Q: What does MACE-MPA-0 (machine-learned potential) give for Mn2Co3Ga [No. 164]?
A: The formation energy from the elements is -0.18 eV/atom.

Q: What does SOGGA give for As5P3 [P1] (P1 order with 42% unlike pairs) (remark: doubtful: it includes the strain energy of another functional's geometry)?
A: The formation energy from the elements is 0.09 eV/atom.

Task: estimate the LDA result for Nb4Mo2C3 [P3m1] (remark: doubtful: it includes the strain energy of another functional's geometry).
Answer: formation energy from the elements -0.43 eV/atom

Q: What does r²SCAN give for Ga2BNP2 [Cm]?
A: The formation energy from the elements is -0.39 eV/atom.

Task: estimate the SCAN result for TiCu2Zn [P4/mmm] (remark: doubtful: it includes the strain energy of another functional's geometry).
Answer: formation energy from the elements -0.12 eV/atom

Task: estimate the PET-OMat-S (machine-learned potential) result for Lu3NiGa2Mg3 [P-62m].
Answer: formation energy from the elements -0.40 eV/atom

Q: What does PET-OMat-S (machine-learned potential) give for Ru2PtAgAl6 [Amm2]?
A: The formation energy from the elements is -0.57 eV/atom.

Q: What does r²SCAN give for Ba2SnTiO6 [No. 225]?
A: The formation energy from the elements is -2.98 eV/atom.